compound; space group; case; functional; remark; result
CsYSnCl₆ (cesium yttrium tin chloride); P312; Se_{Cl}, 5.56% Se doping; DFT-r2SCAN; doubtful: the cells may differ in a second way, such as a distortion that only some of them made, so their differences needn't come from the stated change; ΔV_atom/V_atom -3.729 %
Zn3RuOs2F18; P3; -; DFT-PBEsol; -; "density ρ 5.423 g cm⁻³; average distance from each atom to its closest neighbor 1.915 Å; lattice parameter along the a axis 5.166 Å; unit-cell edge length c 13.51 Å; average distance between Os and its 6 nearest neighbours 1.927 Å; average distance between Ru and its 6 nearest neighbours 1.954 Å"
Sc₅S₂ (scandium sulfide); C2/c; (100) facet, slab thickness = 14.5 Å; DFT-HSE06; doubtful: it includes the strain energy of another functional's geometry; E_surf 1.50 J m⁻²
VTiSi₄ (vanadium titanium silicide); F222; (110) facet, slab thickness = 4.0 Å; DFT-r2SCAN; -; DOS near E_F (about ±0.2 eV) 0.668 states/eV per atom
intermetallic La₂AgCu; Pmc2₁; (110) facet, slab thickness = 7.3 Å; DFT-r2SCAN; -; workfunction 3.70 eV
VW5Mo6; Immm; neutral Mo vacancy (next to 1 V and 7 W), 24-atom cell; r2SCAN+SOC; -; DOS near E_F (about ±0.4 eV) 0.509 states/eV per atom
VNbO₄ (vanadium niobium oxide); I4₁/a; (001) facet, slab thickness = 12.6 Å; DFT-PBEsol; -; workfunction 4.55 eV
ordered Mg₂Hf₀.₇₅Zr₀.₂₅Pb; I4/mmm; -; HISS; -; calculated bandgap 0.00 eV
ScAg₂ZnF₇ (scandium silver zinc fluoride); Imm2; In_{Zn}, substituted fraction x = 1/4; DFT-PBEsol; -; "average distance from the dopant site to its 6 nearest neighbors 2.086 Å; ΔV_atom/V_atom 0.153 %"
HfFe2Ge; Fm-3m; neutral Ge vacancy, 32-atom cell, from the pure elements; DFT-PBEsol; doubtful; E_f 5.31 eV
intermetallic Ta₃VW₄; P4/mmm; -; r2SCAN+D3(BJ)-ATM+SOC; doubtful: it includes the strain energy of another functional's geometry; formation enthalpy -0.07 eV atom⁻¹
intermetallic Pd₄Au₇; P-1; (010) facet, slab thickness = 9.7 Å; DFT-PBEsol; -; workfunction 5.23 eV